1. amorphous InGaZnO<sub>4</sub>, Ga atom (bonded to 5 O; 2.97 Å from the defect) at interstitial H (charge -1; as a hydroxyl; nearest metals Ga at 2.4 Å, Ga at 2.6 Å, Zn at 2.9 Å, In at 2.9 Å and Zn at 3.0 Å): HSE06 on r²SCAN geometries (remark: such values missed their lab check; a learned potential made the glass; it may ionize in a larger cell; metals trap two of the electrons, and in HSE06 such forms are almost never as stable as charge +1; includes a lasting rearrangement of the glass; the sign means little, as η is near 1) nuclear quadrupole coupling constant C_Q of ⁷¹Ga 17.5 MHz
2. amorphous Ga2O3, Ga atom (bonded to 4 O; 3.88 Å from the defect) at an O vacancy (charge 0; the missing O was bonded to 3 Ga; nearest metals Ga at 1.3 Å, Ga at 1.7 Å, Ga at 2.4 Å, Ga at 3.3 Å and Ga at 3.7 Å): LAK on r²SCAN geometries (remark: such values missed their lab check; a learned potential made the glass) nuclear quadrupole coupling constant C_Q of ⁷¹Ga 21.1 MHz
3. a-In–Ga–Zn–O with cation ratio In:Ga:Zn = 1:3:2, Ga atom (bonded to 4 O; 3.72 Å from the defect) at interstitial H (charge -1; as a hydroxyl; nearest metals Ga at 2.4 Å, Zn at 2.6 Å, In at 2.9 Å, Zn at 3.0 Å and Zn at 3.0 Å): LAK on r²SCAN geometries (remark: such values missed their lab check; a learned potential made the glass; metals trap two of the electrons, and in HSE06 such forms are almost never as stable as charge +1; includes a lasting rearrangement of the glass) nuclear quadrupole coupling constant C_Q of ⁷¹Ga 27.3 MHz